We ran r²SCAN+rVV10 on the 193Ir Mössbauer spectrum of IrY6Te5 in C2/m and found that its Ir isomer shift relative to Ir metal is 3.27 mm/s.
We ran DFT (r2SCAN) on Co5FeMn6 in Immm and found that its elastic modulus c11 is 325 GPa, its elastic modulus c12 is 116 GPa, its elastic modulus c13 is 72.7 GPa, its elastic modulus c22 is 267 GPa, its elastic modulus c23 is 123 GPa and its elastic modulus c33 is 325 GPa.
When Rh4ScSr2Sb3 in P-4m2 is calculated with DFT (r2SCAN), the heat of formation is -0.87 eV/atom.
When Ir5Cr3 in Amm2 is calculated with DFT (r2SCAN), the resistivity × MFP, worst axis is 11.9 ×10⁻¹⁶ Ω m² and the current spin polarization is 16 %.
We ran DFT (r2SCAN) on MgAg2GeS4 in Pmn2_1 and found that its me* along a is 0.24 m_e, its electron effective mass along c is 0.25 m_e and its electron effective mass along b is 0.28 m_e.
We ran DFT (r2SCAN) on AlAuHf4C2 in P-6m2 and found that its plasma energy is 4.07 eV, its r.m.s. Fermi speed is 4.14 ×10⁵ m/s, its ρλ is 13.6 ×10⁻¹⁶ Ω m², its minimum plasma frequency is 2.55 eV, its maximum plasma energy ħω_p is 4.65 eV and its ρλ product along the best axis is 10.6 ×10⁻¹⁶ Ω m².
We ran r²SCAN + spin-orbit coupling on Ir2Ni in Cm and found that its magnetocrystalline anisotropy coefficient is 4.95 MJ/m³, its magnetocrystalline anisotropy energy is 1.2 meV per magnetic atom, its μ₀H_a is 27 T, its κ (magnetic hardness) is 5.47, its theoretical limit of the magnetic energy product (BH)_max is 41 kJ/m³ and its spin magnetisation is 0.46 T.
When FeLa3O6 in Cmc2_1 is calculated with r²SCAN+U, the B/G is 2.62, the longitudinal sound velocity is 5.59 km/s, the shear sound velocity is 2.81 km/s, the average acoustic velocity is 3.15 km/s, the TD is 373 K and the minimum lattice thermal conductivity is 0.99 W/(m·K).
When Zn2La6N in P2_1/c is calculated with DFT (r2SCAN), the plasma energy is 1.39 eV, the r.m.s. Fermi speed is 1.73 ×10⁵ m/s, the ρλ is 47.8 ×10⁻¹⁶ Ω m², the minimum plasma frequency is 1.21 eV, the maximum plasma energy ħω_p is 1.58 eV and the ρλ product along the best axis is 39.7 ×10⁻¹⁶ Ω m².
We ran DFT (r2SCAN) on In2Pd9Mg in P4/mmm and found that its Mg–Pd nearest-neighbor distance is 2.78 Å, its NN Pd–Pd separation is 2.78 Å and its Pd–In nearest-neighbor distance is 2.81 Å.
We ran r²SCAN+U on perovskite TiMnO3 and found that its band gap pressure coefficient is -11.5 meV/GPa, its calculated bandgap volume deformation potential αV is 2.35 eV, its calculated hydrostatic deformation potential of the lowest direct gap (dE/d ln V) is 1.97 eV, its fractional change in magnetic moment per fractional change in volume is 0.11 and its inverse volume compressibility is 205 GPa. Measurements on it find a bulk modulus of 227 GPa (perovskite (GdFeO3 type), TiMnO3 III, 298 K, compressibility).
When K3NaAg2P2 in Pm is calculated with r²SCAN+rVV10, the CBM effective mass is 0.35 m_e.
When Cu4Rh2Ca in I4/mmm is calculated with DFT (r2SCAN), the reflectance at 450 nm is 53 %, the reflectance at 550 nm is 55 %, the reflectance at 633 nm is 59 % and the reflectance at 650 nm is 59 %.
We ran r²SCAN+rVV10 shifted to the HSE06 gap on CuBaBSe3 in C2/m and found that its zero-frequency electronic refractive index is 2.53, its optical permittivity ε_opt is 6.42, its index of refraction at 589 nm is 2.71, its double refraction at long wavelengths is 0.393, its double refraction for 589 nm light is 0.429 and its direct absorption onset at α = 1 μm⁻¹ is 1.61 eV.
We ran DFT (r2SCAN) on Ga5AgMg4 in P4/mmm and found that its heat of formation is -0.09 eV/atom.
When NiB2O4 in C2/c is calculated with r²SCAN+U, the magnetic moment is 0.00 μB/atom.
We ran r²SCAN+rVV10 on the 237Np Mössbauer spectrum of Hf2NpSe6 in C2/m and found that its δIS (Np, rel. to NpAl2) is -1 mm/s.
We ran hybrid DFT (HSE06) on PuTeCl in P2_1/m and found that its calculated energy band gap is 1.87 eV.
When RhCa2F8 in C2/m is calculated with DFT (r2SCAN), the band gap pressure coefficient is -10.9 meV/GPa, the calculated bandgap volume deformation potential αV is 0.78 eV, the calculated hydrostatic deformation potential of the lowest direct gap (dE/d ln V) is 0.51 eV, the fractional change in magnetic moment per fractional change in volume is 0.05 and the inverse volume compressibility is 71.1 GPa.
When PuMgNa2S4 in P2/m is calculated with DFT (r2SCAN), the heat of formation is -1.67 eV/atom.
When Be2K2Si6O15 in Cmc2_1 is calculated with DFT (r2SCAN), the calculated energy band gap is 5.50 eV.
When Cu2La3Ge4 in C2/m is calculated with DFT (r2SCAN), the elastic modulus c11 is 146 GPa, the elastic modulus c12 is 51.0 GPa, the elastic modulus c13 is 42.3 GPa, the elastic modulus c22 is 161 GPa, the elastic modulus c23 is 53.5 GPa and the elastic modulus c33 is 158 GPa.
When RuLa3I3 in P2_1/m is calculated with hybrid DFT (HSE06), the calculated energy band gap is 0.13 eV.
When La2Ni2Ga3 in C2/m is calculated with DFT (r2SCAN), the real part of the dielectric function at 633 nm is -1.1 and the ε2 at 633 nm is 20.